Calculated properties

compound; space group; functional; calculated band-gap energy [eV]
As4 Ru3 Te2; P2₁/c, No. 14; HSE06; 1.54